transition-state theory on optB88-vdW//r2SCAN+rVV10 gives the reaction Hf(NMe2)4 → C8H23HfN4* + H* (by C-H scission; Hf(NMe2)4 = tetrakis(dimethylamido)hafnium) at a full inhibitor layer of 3-hexyne (bound by hexyne → C6H9* + ½ H2; 3.4 per nm²) on bare W(110) (1.48 nm² cell, gas at 10 Pa) (remark: not checked against measurements; an unconfirmed saddle; with estimated vibrations) an Arrhenius activation energy at 250 °C, relative to the adsorbed state of 1.61 eV, a log10 of the rate constant from the adsorbed state in s⁻¹ at 250 °C of -7.0 and a log10 of the reactive sticking probability at 250 °C of -18.3.
transition-state theory on optB88-vdW//r2SCAN+rVV10 predicts that the reaction [C6H5N]H* + Hf(NEtMe)4 → [C6H5N]Hf(NEtMe)3* + HNEtMe (Hf(NEtMe)4 = tetrakis(ethylmethylamido)hafnium) at a full inhibitor layer of aniline (bound by aniline → C6H6N* + ½ H2; 1.9 per nm²) on bare Ru(0001) (1.57 nm² cell, gas at 10 Pa) (remark: not checked against measurements; with estimated vibrations) has an Arrhenius activation energy at 250 °C, relative to the adsorbed state of 0.49 eV, a log10 of the rate constant from the adsorbed state in s⁻¹ at 250 °C of 5.0, a log10 of the rate constant of the reverse reaction in s⁻¹ at 250 °C of 3.4, an Arrhenius activation energy for desorption of the gaseous product at 250 °C of 0.89 eV, a log10 of the desorption rate constant of the gaseous product in s⁻¹ at 250 °C of 7.6 and a log10 of the reactive sticking probability at 250 °C of -3.3.
transition-state theory on optB88-vdW//r2SCAN+rVV10 predicts that the reaction O-H* + Ru(EtCp)2 → O-Ru(EtCp)* + EtCpH (Ru(EtCp)2 = bis(ethylcyclopentadienyl)ruthenium) at a full inhibitor layer of methanesulfonic acid (bound by MeSO3H + OH* → CH3SO3* + H2O; 3.4 per nm²), less one molecule per cell, on amorphous SiO2 with 4.1 OH/nm² (1.45 nm² slab cell, gas phase at 10 Pa) (remark: not checked against measurements; from a constrained structure, not a true saddle; one patch of a glass that a learned potential made; the slab has a lower form; with estimated vibrations) has an Arrhenius activation energy at 250 °C, relative to the adsorbed state of 2.80 eV, a log10 of the rate constant from the adsorbed state in s⁻¹ at 250 °C of -15.9, a log10 of the rate constant of the reverse reaction in s⁻¹ at 250 °C of 3.1 and a log10 of the reactive sticking probability at 250 °C of -24.1.
transition-state theory on HSE06-D3(BJ)//r2SCAN+rVV10 gives the reaction N-H* + Ru(EtCp)2 → N-Ru(EtCp)* + EtCpH (Ru(EtCp)2 = bis(ethylcyclopentadienyl)ruthenium) at a full inhibitor layer of benzoic acid (bound by PhCOOH + NH2* → C7H5O2* + NH3; 4.3 per nm²) on amorphous Si3N4 with 4.3 NH2 and 4.3 NH per nm² (1.16 nm² cell, gas at 10 Pa) (remark: not checked against measurements; from a constrained structure, not a true saddle; its edge-sharing tetrahedra may be unusually reactive; one patch of a glass that a learned potential made; the slab has a lower form; with estimated vibrations) an Arrhenius activation energy at 250 °C, relative to the adsorbed state of 10.21 eV, a log10 of the rate constant from the adsorbed state in s⁻¹ at 250 °C of -85.4 and a log10 of the reactive sticking probability at 250 °C of -97.5.
transition-state theory on rev-vdW-DF2//r2SCAN+rVV10 predicts that the reaction [C6H13S]* + MoO2Cl2 → Cl* + [C6H13S]MoO2Cl at a full inhibitor layer of hexanethiol (bound by HexSH + OH* → C6H13S* + H2O; 4.5 per nm²) on amorphous Al2O3 with 7.2 OH/nm² (1.11 nm² slab cell, gas phase at 10 Pa) (remark: not checked against measurements; from a constrained structure, not a true saddle; one patch of a glass that a learned potential made; the slab has a lower form; with estimated vibrations) has an Arrhenius activation energy at 400 °C, relative to the adsorbed state of 0.37 eV, a log10 of the rate constant from the adsorbed state in s⁻¹ at 400 °C of 10.4, a log10 of the rate constant of the reverse reaction in s⁻¹ at 400 °C of 11.0 and a log10 of the reactive sticking probability at 400 °C of -5.6.
transition-state theory on r2SCAN+rVV10 gives the reaction Mo(C6H6)2 → C12H11Mo* + H* (by C-H scission) at a full inhibitor layer of aniline (bound by aniline → C6H6N* + ½ H2; 2.6 per nm²), less one molecule per cell, on Mo (110), bare (1.54 nm² slab cell, gas phase at 10 Pa) (remark: not checked against measurements; with estimated vibrations) an Arrhenius activation energy at 250 °C, relative to the adsorbed state of 0.53 eV, a lg(A/s⁻¹) for the forward reaction of the adsorbed reactant, T = 250 °C of 13.1, a log10 of the rate constant from the adsorbed state in s⁻¹ at 250 °C of 8.0 and a log10 of the rate constant of the reverse reaction in s⁻¹ at 250 °C of 3.0.
transition-state theory on HSE06-D3(BJ)//r2SCAN+rVV10 gives the reaction O-H* + HfCp(NMe2)3 → O-Hf(C5H5)(NMe2)2* + HNMe2 (HfCp(NMe2)3 = (cyclopentadienyl)tris(dimethylamido)hafnium) at a full inhibitor layer of (dimethylamino)trimethylsilane (bound by SiMe3(NMe2) + H* → SiC3H9* + C2H7N; 2.5 per nm²), less one molecule per cell, on amorphous HfO2 with 6.7 OH/nm² (1.19 nm² slab cell, gas phase at 10 Pa) (remark: not checked against measurements; one patch of a glass that a learned potential made; with estimated vibrations) an Arrhenius activation energy at 250 °C, relative to the adsorbed state of 0.63 eV, a log10 of the rate constant from the adsorbed state in s⁻¹ at 250 °C of 4.2 and a log10 of the reactive sticking probability at 250 °C of -6.7.
transition-state theory on rev-vdW-DF2//r2SCAN+rVV10 predicts that the reaction Ru(EtCp)2 → C14H17Ru* + H* (by C-H scission; Ru(EtCp)2 = bis(ethylcyclopentadienyl)ruthenium) on Cu (111), bare (0.88 nm² slab cell, gas phase at 10 Pa) (remark: this method missed its lab check on sticking probabilities; crowded by its periodic images; with estimated vibrations) has an Arrhenius activation energy at 250 °C, relative to the adsorbed state of 1.05 eV, a log10 of the rate constant from the adsorbed state in s⁻¹ at 250 °C of 2.2, a log10 of the rate constant of the reverse reaction in s⁻¹ at 250 °C of 5.6 and a log10 of the reactive sticking probability at 250 °C of -6.5.
transition-state theory on rev-vdW-DF2//r2SCAN+rVV10 gives the reaction HfI4 → HfI3* + I* on TiN (100), bare (1.16 nm² slab cell, gas phase at 10 Pa) (remark: this method missed its lab check on sticking probabilities) an Arrhenius activation energy at 250 °C, relative to the adsorbed state of 1.02 eV, a log10 of the rate constant from the adsorbed state in s⁻¹ at 250 °C of 3.0, a log10 of the rate constant of the reverse reaction in s⁻¹ at 250 °C of 12.4 and a log10 of the site-normalised forward rate (s⁻¹) at 250 °C, reverse step neglected of 3.0.
transition-state theory on optB88-vdW//r2SCAN+rVV10 predicts that the reaction Si-H* + Ru(dmbd)(CO)3 → Si-Ru(CO)3(dmbd·H)* (Ru(dmbd)(CO)3 = tricarbonyl(2,3-dimethylbutadiene)ruthenium) on Si(100)-(2×1), with one H on each dimer atom (1.18 nm² cell, gas at 10 Pa) (remark: r2SCAN+rVV10 missed its lab check on sticking probabilities; the saddle may be that of another motion) has an Arrhenius activation energy at 250 °C, relative to the adsorbed state of 1.35 eV, a log10 of the rate constant from the adsorbed state in s⁻¹ at 250 °C of -0.5, a log10 of the rate constant of the reverse reaction in s⁻¹ at 250 °C of 2.8 and a log10 of the site-normalised forward rate (s⁻¹) at 250 °C, reverse step neglected of -8.3.